Simulation summary

Within HSEsol, the point defect Se(Sn)^{×} in a sheet of hafnium tin selenide (Hf2SnSe6) (36-atom cell) is found to have a CBM depth below vacuum of 5.32 eV.

Within HSE, a ZnSnSbBi(11-20) slab in R3m (4.5 Å film) (remark: doubtful: this k-mesh is coarse for a metal) is found to have a CBM depth below vacuum of 4.01 eV.

Within r²SCAN, the (11-20) surface plane of Li3AcBi2 intermetallic in P-3m1 (4.8 Å film) is found to have a CBM depth below vacuum of 2.73 eV.

The (11-20) surface plane of potassium zinc phosphide (KZnP) in P-6m2 (10.1 Å film) was studied in GGA-PBEsol, where its CBM depth below vacuum equals 2.59 eV.

Within HSE, the (001) surface plane of scandium bismuth oxide (ScBiO4) in P2/c (10.6 Å film) is found to have a CBM depth below vacuum of 5.82 eV.

a Cs2SnCl4Br2(100) slab in I4/mmm (3.8 Å film) was studied in N12, where its CBM depth below vacuum equals 3.85 eV.

The (11-20) surface plane of barium bismuth oxide (BaBi2O6) in P-31m (5.6 Å film) was studied in N12-SX, where its CBM depth below vacuum equals 5.26 eV.

Within r²SCAN, the point defect Cl(Br) (next to 3 Na and 3 Sn) in a sheet of sodium tin bromide (NaSnBr3) (1 in 12) is found to have a CBM depth below vacuum of 3.83 eV.

a Pb4SnS2Se3(010) slab in Cm (4.2 Å film) was studied in HSE, where its CBM depth below vacuum equals 3.00 eV.

Within GGA-PBEsol, an YSeF(11-20) slab in P63/mmc (9.9 Å film) is found to have a CBM depth below vacuum of 4.15 eV.

The (001) surface plane of aluminum oxide (Al2O3) in P21/c (5.0 Å film) was studied in HSE12s, where its CBM depth below vacuum equals 2.49 eV. In experiments on Al2O3 (amorphous), the electron affinity is 3 eV.

Within r²SCAN, a Ga2SSeTe(010) slab in Cm (7.8 Å film) is found to have a CBM depth below vacuum of 3.76 eV.

a Hf2N2Se(010) slab in Immm (12.3 Å film) was studied in r²SCAN+D3(BJ), where its CBM depth below vacuum equals 2.92 eV.

Within HSE, the (100) surface of NiAsS in Pca21 (5.6 Å film) (remark: doubtful) is found to have a CBM depth below vacuum of 5.14 eV.

a MgCu2GeSe4(100) slab in I-42m (11.4 Å film) was studied in BEEF-vdW, where its CBM depth below vacuum equals 5.17 eV.

A 2D sheet of HfZr2S3Se3 was studied in r²SCAN (remark: doubtful), where its CBM depth below vacuum equals 5.11 eV.

Within r²SCAN, a MgSeO3(100) slab in Pnma (11.8 Å film) is found to have a CBM depth below vacuum of 3.13 eV.

Within LDA, a sheet of Si2Se is found to have a CBM depth below vacuum of 4.86 eV.

Within LDA, a (11-20) slab of potassium copper chloride (KCuCl2) (about 10 Å thick (on the ordered crystal's own axes), with Cs for the outermost K) is found to have a CBM depth below vacuum of 2.20 eV.

Within HSE03+SOC, the (001) surface of Sc2GeTe4 in P-1 (12.8 Å film) is found to have a CBM depth below vacuum of 4.53 eV.

a β-PbO2(100) slab in P42/mnm (12.5 Å film) was studied in MS2, where its CBM depth below vacuum equals 7.42 eV.

Within HISS+SOC, an ordered Ga0.5Al0.5P0.75As0.25(11-20) slab in P3m1 (5.8 Å film) is found to have a CBM depth below vacuum of 4.29 eV.

Within HSE, a BaSe2S(100) slab in P-421m (7.1 Å film) is found to have a CBM depth below vacuum of 3.50 eV.

an AgBi3O4Br2(110) slab in Amm2 (5.9 Å film) was studied in GGA-PBEsol, where its CBM depth below vacuum equals 3.15 eV.

The (010) surface plane of roterbärite (CuPdBiSe3) (4.0 Å film) was studied in HISS, where its CBM depth below vacuum equals 4.93 eV.

Within HSE, the (110) surface plane of magnesium lanthanum oxide (MgLa2O4) in Cmce (10.0 Å film) is found to have a CBM depth below vacuum of 1.22 eV.

Within rVV10, a 2D sheet of hafnium platinum selenide (Hf3Pt2Se10) in C2/m (2 layers) is found to have a CBM depth below vacuum of 4.99 eV.

Within optPBE-vdW, an InGa2As2Sb(100) slab in I-4m2 (10.5 Å film) is found to have a CBM depth below vacuum of 4.37 eV.

Within HSE12, the (001) surface plane of barium tin oxide (BaSn2O3) in Imma (15.4 Å film) is found to have a CBM depth below vacuum of 2.93 eV.

The (100) surface of BaCrO4 in Pnma (13.5 Å film) was studied in rev-vdW-DF2, where its CBM depth below vacuum equals 3.24 eV.

A sheet of Sb2S2Te in R3m (1 layer) was studied in r²SCAN+D3(BJ) (remark: doubtful), where its CBM depth below vacuum equals 3.95 eV.

Within GGA-PBEsol, a rock-salt SrPo(110) slab (11.9 Å film) is found to have a CBM depth below vacuum of 2.93 eV.